non-crystalline In-Zn oxide of metal composition In:Zn = 1:5, Zn atom (bonded to 4 O at 1.96 to 2.16 Å), undefected host, quenched structure no. 6; HSE06 on r2SCAN geometries (remark: such values missed their lab check; a learned potential made the glass); quadrupole coupling C_Q of ⁶⁷Zn -24.6 MHz
non-crystalline Ga-Zn oxide of metal composition Ga:Zn = 1:1, Zn atom (bonded to 4 O at 1.91 to 2.11 Å), undefected host, quenched structure no. 6; HSE06 on r2SCAN geometries (remark: such values missed their lab check; a learned potential made the glass); quadrupole coupling C_Q of ⁶⁷Zn -15.9 MHz
amorphous In-Ga-Zn-O (In:Ga:Zn = 1:3:6), Zn atom (bonded to 4 O at 1.95 to 2.02 Å), undefected host, quenched structure no. 5; HSE06 on r2SCAN geometries (remark: such values missed their lab check; a learned potential made the glass); quadrupole coupling C_Q of ⁶⁷Zn 19.9 MHz
non-crystalline Ga-Zn oxide of metal composition Ga:Zn = 1:5, Zn atom (neighbours O at 1.91, 1.98, 2.01 and 2.10 Å; nearest metal Zn at 2.71 Å; 2.88 Å from the defect) at interstitial H (charge +1; as a hydroxyl; nearest metals Zn at 2.4 Å, Zn at 2.5 Å, Zn at 2.5 Å, Zn at 2.6 Å and Zn at 2.8 Å); HSE06 on r2SCAN geometries (remark: such values missed their lab check; a learned potential made the glass; includes a lasting rearrangement of the glass); quadrupole coupling C_Q of ⁶⁷Zn -24.4 MHz; field-gradient asymmetry η 0.45
non-crystalline In-Zn oxide of metal composition In:Zn = 1:2, Zn atom (bonded to 5 O at 1.99 to 2.29 Å), undefected host, quenched structure no. 6; HSE06 on r2SCAN geometries (remark: such values missed their lab check; a learned potential made the glass; the sign means little, as η is near 1); quadrupole coupling C_Q of ⁶⁷Zn 13.1 MHz
non-crystalline Ga-Zn oxide of metal composition Ga:Zn = 2:1, Zn atom (bonded to 4 O; 3.92 Å from the defect) at interstitial H (charge -1; as a hydroxyl; nearest metals Ga at 2.4 Å, Ga at 2.4 Å, Ga at 2.7 Å, Zn at 2.8 Å and Ga at 3.1 Å); HSE06 on r2SCAN geometries (remark: such values missed their lab check; a learned potential made the glass; metals trap two of the electrons; includes a lasting rearrangement of the glass); quadrupole coupling C_Q of ⁶⁷Zn -11.9 MHz
amorphous In-Ga-Zn-O (In:Ga:Zn = 1:1:4), Zn atom (bonded to 4 O; 2.53 Å from the defect) at interstitial H (charge -1; as a hydroxyl; nearest metals Zn at 2.5 Å, Zn at 2.7 Å, Zn at 2.8 Å, Zn at 2.8 Å and Ga at 3.0 Å); r2SCAN (remark: such values missed their lab check; a learned potential made the glass; metals trap two of the electrons, and in HSE06 such forms are almost never as stable as charge +1); quadrupole coupling C_Q of ⁶⁷Zn 47.8 MHz; field-gradient asymmetry η 0.19
amorphous In-Ga-Zn-O (In:Ga:Zn = 2:1:3), Zn atom (bonded to 5 O; 3.27 Å from the defect) at an O vacancy holding one H (charge -1; as H on metal; the missing O was bonded to 2 In and 1 Ga; nearest metals Ga at 2.0 Å, In at 2.4 Å, In at 2.4 Å, Zn at 3.1 Å and Ga at 3.1 Å); LAK on r2SCAN geometries (remark: such values missed their lab check; a learned potential made the glass; it may ionize in a larger cell; metals trap two of the electrons, and in HSE06 such forms are almost never as stable as charge +1; includes a lasting rearrangement of the glass); quadrupole coupling C_Q of ⁶⁷Zn 20.1 MHz
amorphous Ga-Zn oxide (Ga:Zn = 5:1), Zn atom (bonded to 4 O; to 5 O without the defect; 3.13 Å from the defect) at an O vacancy holding one H (charge +1; as H on metal; the missing O was bonded to 3 Ga; nearest metals Ga at 1.8 Å, Ga at 2.3 Å, Ga at 3.1 Å, Zn at 3.1 Å and Ga at 3.5 Å); HSE06 on r2SCAN geometries (remark: such values missed their lab check; a learned potential made the glass); quadrupole coupling C_Q of ⁶⁷Zn 27.7 MHz
non-crystalline In-Zn oxide of metal composition In:Zn = 1:3, Zn atom (bonded to 4 O; 3.37 Å from the defect) at an O vacancy (charge +2; the missing O was bonded to 4 Zn; nearest metals Zn at 1.5 Å, Zn at 1.9 Å, Zn at 2.8 Å, Zn at 2.9 Å and Zn at 3.0 Å); LAK on r2SCAN geometries (remark: such values missed their lab check; a learned potential made the glass; includes a lasting rearrangement of the glass); quadrupole coupling C_Q of ⁶⁷Zn 17.7 MHz
non-crystalline Ga-Zn oxide of metal composition Ga:Zn = 1:2, Zn atom (bonded to 4 O at 1.93 to 2.10 Å), undefected host, quenched structure no. 5; r2SCAN (remark: such values missed their lab check; a learned potential made the glass); quadrupole coupling C_Q of ⁶⁷Zn 35.3 MHz; field-gradient asymmetry η 0.32
amorphous In-Ga-Zn-O (In:Ga:Zn = 1:2:1), Zn atom (bonded to 4 O; 3.47 Å from the defect) at interstitial H (charge +1; as a hydroxyl; nearest metals In at 2.6 Å, Zn at 2.7 Å, In at 2.8 Å, Zn at 2.9 Å and In at 3.0 Å); HSE06 on r2SCAN geometries (remark: such values missed their lab check; a learned potential made the glass); quadrupole coupling C_Q of ⁶⁷Zn -26.0 MHz
non-crystalline In-Zn oxide of metal composition In:Zn = 1:1, Zn atom (bonded to 4 O; to 5 O without the defect; 2.55 Å from the defect) at an O vacancy holding one H (charge +1; as H on metal; the missing O was bonded to 2 In and 2 Zn; nearest metals Zn at 1.9 Å, In at 2.1 Å, Zn at 2.6 Å, In at 3.0 Å and In at 3.6 Å); HSE06 on r2SCAN geometries (remark: such values missed their lab check; a learned potential made the glass); quadrupole coupling C_Q of ⁶⁷Zn 20.5 MHz
amorphous In-Ga-Zn oxide (In:Ga:Zn = 5:1:6), Zn atom (bonded to 5 O; 3.88 Å from the defect) at an O vacancy with one H 2.6 Å away (charge -1; as H on metal; the missing O was bonded to 2 In and 2 Zn; the metals nearest to the vacant site are In at 1.6 Å, In at 1.9 Å, Zn at 2.6 Å, Zn at 2.7 Å and Zn at 2.9 Å); HSE06 on r2SCAN geometries (remark: such values missed their lab check; a learned potential made the glass; it may ionize in a larger cell; metals trap two of the electrons, and in HSE06 such forms are almost never as stable as charge +1); quadrupole coupling C_Q of ⁶⁷Zn -14.0 MHz
amorphous In-Ga-Zn-O (In:Ga:Zn = 5:1:3), Zn atom (bonded to 4 O; 3.78 Å from the defect) at an O vacancy holding one H (charge -1; as H on metal; the missing O was bonded to 2 In and 2 Zn; nearest metals Zn at 1.7 Å, Zn at 2.0 Å, In at 2.3 Å, In at 2.4 Å and Ga at 3.5 Å); r2SCAN (remark: such values missed their lab check; a learned potential made the glass; it may ionize in a larger cell; metals trap two of the electrons, and in HSE06 such forms are almost never as stable as charge +1); quadrupole coupling C_Q of ⁶⁷Zn -34.3 MHz; field-gradient asymmetry η 0.50
amorphous In-Ga-Zn oxide (In:Ga:Zn = 2:1:1), Zn atom (neighbours O at 1.90, 1.92, 2.04 and 2.20 Å; nearest metal Zn at 2.90 Å; 3.39 Å from the defect) at an O vacancy (charge +2; the missing O was bonded to 1 In, 2 Ga and 1 Zn; nearest metals Ga at 2.1 Å, Ga at 2.3 Å, In at 2.7 Å, Ga at 3.0 Å and Zn at 3.0 Å); HSE06 on r2SCAN geometries (remark: such values missed their lab check; a learned potential made the glass; includes a lasting rearrangement of the glass); quadrupole coupling C_Q of ⁶⁷Zn -38.2 MHz; field-gradient asymmetry η 0.32
non-crystalline In-Zn oxide of metal composition In:Zn = 2:1, Zn atom (bonded to 4 O at 1.93 to 2.05 Å), undefected host, quenched structure no. 4; HSE06 on r2SCAN geometries (remark: such values missed their lab check; a learned potential made the glass); quadrupole coupling C_Q of ⁶⁷Zn 21.4 MHz